Simulation summary

When InAlO₂Cl₂ (Pmm2) is calculated with r2SCAN+rVV10, the reciprocal of the direction-averaged inverse hole effective mass is 1.648 m_0. We ran DFT-PBEsol on MgAs₂O₆ (P3̄1m) (remark: doubtful: two programs disagree under PBEsol) and found that its reciprocal of the direction-averaged inverse hole effective mass is 2.978 m_0. When ZnRb₂O₂ (I4/mmm) is calculated with OFR2, the reciprocal of the direction-averaged inverse hole effective mass is 2.160 m_0. We ran revTPSS on Sc2In2AlN5 (R-3m) and found that its reciprocal of the direction-averaged inverse hole effective mass is 0.624 m_0. We ran DFT-PBEsol on Mg₃PBr₃ (Pm3̄m) and found that its reciprocal of the direction-averaged inverse hole effective mass is 0.536 m_0, its polycrystalline shear modulus in the Voigt-Reuss-Hill approximation is 33.29 GPa, its Young's modulus (Voigt–Reuss–Hill average) is 81.88 GPa, its single-crystal elastic constant C11 is 101.0 GPa and its single-crystal elastic constant C12 is 25.27 GPa. We ran HSEsol on NbAlBa₂O₆ (Fm3̄m) (remark: doubtful) and found that its reciprocal of the direction-averaged inverse hole effective mass is 1.173 m_0. When BaMgAsH (P4/nmm) is calculated with TASK, the reciprocal of the direction-averaged inverse hole effective mass is 0.614 m_0. When Zn₂KCsP₂ (P3̄m1) is calculated with DFT-PBEsol, the reciprocal of the direction-averaged inverse hole effective mass is 0.189 m_0, the polycrystalline shear modulus in the Voigt-Reuss-Hill approximation is 27.51 GPa, the Young's modulus (Voigt–Reuss–Hill average) is 67.03 GPa, the single-crystal elastic constant C11 is 111.2 GPa and the single-crystal elastic constant C12 is 31.45 GPa. When TiBaP₂O₈ (P3̄m1) is calculated with DFT-HSE06 (remark: doubtful), the reciprocal of the direction-averaged inverse hole effective mass is 1.922 m_0. We ran DFT-PBEsol on Si3Ge11 (R3m) and found that its reciprocal of the direction-averaged inverse hole effective mass is 0.069 m_0, its polycrystalline shear modulus in the Voigt-Reuss-Hill approximation is 52.57 GPa, its Young's modulus (Voigt–Reuss–Hill average) is 127.3 GPa, its single-crystal elastic constant C11 is 150.9 GPa and its single-crystal elastic constant C12 is 39.04 GPa. We ran DFT-PBEsol on GaAlAg₂S₄ (I4̄) and found that its reciprocal of the direction-averaged inverse hole effective mass is 0.525 m_0, its polycrystalline shear modulus in the Voigt-Reuss-Hill approximation is 21.32 GPa, its Young's modulus (Voigt–Reuss–Hill average) is 58.32 GPa, its highest Gamma-point phonon wavenumber of the calculated cell is 425.8 cm-1, its mixing energy relative to AgGaS₂ and AgAlS₂ in the I4̄2d structure is 1.342 meV/atom and its ν (Hill average) is 0.368. When AlScO₃ (R32) is calculated with DFT-r2SCAN (remark: doubtful), the reciprocal of the direction-averaged inverse hole effective mass is 1.765 m_0. We ran r2SCAN+D3(BJ)-ATM on CsSbCl₆ (R3̄) (remark: doubtful) and found that its reciprocal of the direction-averaged inverse hole effective mass is 3.175 m_0. When Ag₂MgSiSe₄ (I4̄2m) is calculated with rev-vdW-DF2, the reciprocal of the direction-averaged inverse hole effective mass is 0.785 m_0. When CdZn₃Be₂S₄Te₂ (P1) is calculated with DFT (LDA) (remark: doubtful), the reciprocal of the direction-averaged inverse hole effective mass is 0.493 m_0. When In₄C₂SSe (I4̄) is calculated with DFT-r2SCAN, the reciprocal of the direction-averaged inverse hole effective mass is 0.178 m_0.